PBEsol predicts that ordered ZnS0.125Se0.875 (P3m1, #156) has a mean atomic volume of 22.0 Å^3/atom.
PET-MAD-S 1.6 (machine-learned potential) predicts that CsFI (I4/mmm, #139) has an incompressibility of 18 GPa.
OFR2 predicts that Ti3NbAl4 (Pm) has a density of electronic states g(E) within roughly 0.2 eV on either side of the Fermi level of 0.607 states/eV per atom.
r2SCAN gives barium trisulfide (BaS3) (Aea2, #41) (under uniaxial strain of +1.2% in the [010] direction) a lattice parameter a of 7.004 angstrom, a unit cell dimension b of 8.733 angstrom, a lattice parameter c of 7.492 angstrom, a calculated density of 3.384 g/cm^3, a mean distance to the closest neighbouring atom of 2.343 angstrom and a shortest center-to-vertex distance in the Ba coordination polyhedron of 3.137 angstrom. In the lab, unstrained BaS3 (P-421m) shows a density of 3.94 g/cm³.
r2SCAN predicts that F6LiNaSn2 (R3, #146) (remark: doubtful) has an electron effective mass of 0.64 m_0.
HSE06 predicts that In3Al2P5 (R3m) has an electron effective mass of 0.36 m_0.
r2SCAN gives MgCuAl (Imma) (at 10 GPa) a distance from Al to its farthest first-shell neighbor of 2.523 angstrom and a dilatation ΔV/V of -8.660 %.
MACE-MPA-0 (machine-learned potential) gives CoHfMoZr (P4mm, #99) a ΔEf of -0.20 eV per atom.